Simulation summary

According to r²SCAN, Au in Fm-3m (pure shear stress on the (111) plane in the [11-2] direction) has a bond length d of the most stretched Au–Au pair at a shear strain of 0% of 2.917 Å, a bond length d of the most stretched Au–Au pair at a shear strain of 1.4% of 2.934 Å, a bond length d of the most stretched Au–Au pair at a shear strain of 3.5% of 2.960 Å, a bond length d of the most stretched Au–Au pair at a shear strain of 7% of 3.013 Å, a bond length d of the most stretched Au–Au pair at a shear strain of 8.8% of 3.041 Å and a bond length d of the most stretched Au–Au pair at a shear strain of 10.5% of 3.071 Å.
According to HSE, the Cr$_{i}$ defect in monoclinic ZrO$_{2}$ (at the global minimum of its migration energy profile) (remark: a rival form or path lies close; the supercell may bias an open shell's anisotropy; not checked against measurements) has a lowest principal value of the elastic dipole tensor for q = +3, E$_{F}$ = E$_{VBM}$ (positive = expansive) of -2.5 eV, an elastic dipole P$_{mid}$ (intermediate eigenvalue, positive for outward expansion of the crystal), charge +3, E$_{F}$ = VBM of 14.9 eV and a highest elastic dipole principal value for the defect with charge +3, Fermi level at the top of the valence band (expansion positive) of 21.3 eV.
At the r2SCAN+rVV10 with PBEsol's Born charges and ε∞ level, anatase TiO2 with 1 Hf for Ti in 8 formula units ((101) film at -2% biaxial strain, space group Cm, the ideal anatase cell's axes, single domain at 0 K and fixed strain) (remark: this method missed its lab check; r2SCAN+rVV10 missed a lab check of how strain shifts anatase's soft mode) shows an out-of-plane polarization change ΔP$_{⊥}$ under a field of 1 MV/cm applied in the softer sense of 6.21 μC/cm² and an energy stored per unit volume at a through-thickness field of 1 MV/cm of the softer polarity of 3.21 J/cm³.
At the transition-state theory on HSE06-D3(BJ)//r2SCAN+rVV10 level, the reaction O-WF5* + H2O2 → O-WF4(OOH)* + HF (co-reactant's ligand exchange; following O-H* + WF6 → O-WF5* + HF; the grafted W is bonded to one O of the surface) on hydroxylated α-cristobalite SiO$_{2}$(101) with 4.9 single silanols per nm² (1.63 nm² simulation cell) (remark: r2SCAN+rVV10 missed its lab check on barriers; a lower path may exist; the products lie above the transition state) shows a log10 of the reaction rate per free site in s⁻¹ from the gas at 1 Torr and 100 °C of -4.7, a log10 of the reaction rate per free site in s⁻¹ from the gas at 1 Torr and 200 °C of -3.9, a log10 of the reaction rate per free site in s⁻¹ from the gas at 1 Torr and 300 °C of -3.4, a log10 of the reaction rate per free site in s⁻¹ from the gas at 1 Torr and 400 °C of -3.0, a log10 k (s⁻¹) for barrier crossing from the adsorbed state, 100 °C of -2.2 and a log10 k (s⁻¹) for barrier crossing from the adsorbed state, 200 °C of 0.5.